Calculated properties

With r²SCAN, we obtain for SrRuTeO6 (space group P312) a Debye temperature from elastic constants of 402.8 K.
Calculations on tetragonal TaPd2Au (space group I4/mmm) with HISS yield a Debye temperature from elastic constants of 298.1 K.
With HSE, we obtain for Hf2FeCu (space group P4/mmm) a Debye temperature from elastic constants of 337.5 K.
With r²SCAN, we obtain for monoclinic IrRu4Ni3 (space group P2/m) a Debye temperature from elastic constants of 496.3 K.
Calculations on trigonal AlGa3AsSb3 (space group P3m1) with PET-OMat-S (machine-learned potential) yield a Debye temperature from elastic constants of 260.2 K.
With PET-OMat-S (machine-learned potential), we obtain for In4P2NSb (space group Pmm2) a Debye temperature from elastic constants of 255.3 K.
Calculations on orthorhombic BaAu2 (space group Imma) (on the lattice of BaHg2) with r²SCAN yield a Debye temperature from elastic constants of 124.8 K.
With DFT-LDA, we obtain for rhombohedral Mg5PbSSe5 (space group R3) a Debye temperature from elastic constants of 187.8 K.
Calculations on orthorhombic Ir2PtNi (space group Cmcm) with MACE-MPA-0 (machine-learned potential) yield a Debye temperature from elastic constants of 352.3 K.
With PET-MAD-S 1.6 (machine-learned potential), we obtain for InGa3Al4As8 (space group C2) a Debye temperature from elastic constants of 331.5 K.
Calculations on orthorhombic PdCu4 (space group Immm) with r²SCAN yield a Debye temperature from elastic constants of 329.4 K.
With PET-MAD-S 1.6 (machine-learned potential), we obtain for orthorhombic In5BSb6 (space group C222) a Debye temperature from elastic constants of 216.6 K.
With r²SCAN, we obtain for rhombohedral KSbTe2 (space group R3m) a Debye temperature from elastic constants of 183.0 K.
Calculations on BaAl2Zr2O8 (space group P-3) with r²SCAN yield a Debye temperature from elastic constants of 328.2 K.
Calculations on orthorhombic CaLaPt2Si4 (space group Amm2) with GGA-PBEsol yield a Debye temperature from elastic constants of 328.6 K.
With MACE-MPA-0 (machine-learned potential), we obtain for orthorhombic Al2AsSb (space group Aem2) a Debye temperature from elastic constants of 301.2 K.
Calculations on orthorhombic TiVO4 (space group Pmc2_1) with r²SCAN yield a Debye temperature from elastic constants of 566.7 K.
With r²SCAN, we obtain for monoclinic Ca2Pd2Ag (space group C2/c) a Debye temperature from elastic constants of 234.0 K.
Calculations on tetragonal MgCd4STe4 (space group I-4m2) with r²SCAN yield a Debye temperature from elastic constants of 174.8 K.
Calculations on V2Ir (space group I4/mmm) with GGA-PBEsol yield a Debye temperature from elastic constants of 395.1 K.
Calculations on orthorhombic V11Fe (space group Immm) with GGA-PBEsol yield a Debye temperature from elastic constants of 375.1 K.
Calculations on orthorhombic Mn2HfTeO8 (space group Cmmm) with GGA-PBEsol yield a Debye temperature from elastic constants of 552.1 K.
Calculations on Sr2ZrPbO6 (space group C2/m) with GGA-PBEsol yield a Debye temperature from elastic constants of 431.4 K.
With r²SCAN, we obtain for monoclinic Ni3Au2Ga2 (space group C2/m) (on the lattice of Pd3Au2Ga2) a Debye temperature from elastic constants of 130.9 K.